Simulation summary

We ran r2SCAN+rVV10 on the etch step (*O)3Si(NH2) + HF(g) + HF(g) → (*O)3SiF + HF(g) + NH3(g) (HF replacing NH2, with a second HF as the proton's relay) on α-cristobalite SiO2(101) with 4.9 NH2 per nm² (1.63 nm² cell) (remark: the surface is metastable, as it has a lower form) and found that its position of the slab's highest filled level prior to reaction, with the vacuum level set to zero is -5.93 eV, its LUMO level of the slab before the etch step (E_vac = 0) is -0.50 eV, its E_HOMO − E_vac of the slab (after the step, any gaseous product desorbed) is -5.98 eV and its bottom of the slab's unoccupied states relative to vacuum at the end of the step, with any evolved gas removed is -0.72 eV.
We ran r2SCAN+rVV10 on the etch step (*N)2(*NH)SiF + HF(g) + HF(g) → (*N)2SiF2 + *NH2 + HF(g) (HF breaking the Si-N back bond (to *NH), with a second HF as the proton's relay) on non-crystalline Si3N4 with surface concentrations [NH2] = 4.3 nm⁻² and [NH] = 4.3 nm⁻² (at the Si that starts bonded to F at 1.61, N at 1.70, N at 1.78 and N at 1.82 Å, whose 1.70 Å bond breaks, 1.16 nm² cell) (remark: one patch of a glass that a learned potential made; one site of one small amorphous model; the surface is metastable, as it has a lower form) and found that its position of the slab's highest filled level prior to reaction, with the vacuum level set to zero is -4.74 eV and its LUMO level of the slab before the etch step (E_vac = 0) is -0.89 eV.
We ran r2SCAN+rVV10 on the etch step (*Si)SnF3 → *SiF + SnF2(g) (SnF2 leaving; once the site has reacted with 2 F2; Sn in place of the reacting Si atom) on F-terminated Si(100)-(2×1) (one F per dimer atom) (1.18 nm² cell) (remark: its k-points omit Γ, so the gap may be too wide) and found that its position of the slab's highest filled level prior to reaction, with the vacuum level set to zero is -7.17 eV and its LUMO level of the slab before the etch step (E_vac = 0) is -5.54 eV.
When the etch step (*Ge)2(*GeI)GeI + F2(g) → (*Ge)2GeIF + *GeIF (F2 breaking the Ge-Ge dimer bond) on I-terminated Ge(100)-(2×1) (one I per dimer atom) (1.28 nm² cell) is calculated with r2SCAN+rVV10 (remark: its k-points omit Γ, so the gap may be too wide), the position of the slab's highest filled level prior to reaction, with the vacuum level set to zero is -5.54 eV, the LUMO level of the slab before the etch step (E_vac = 0) is -4.41 eV, the E_HOMO − E_vac of the slab (after the step, any gaseous product desorbed) is -5.51 eV and the bottom of the slab's unoccupied states relative to vacuum at the end of the step, with any evolved gas removed is -4.47 eV.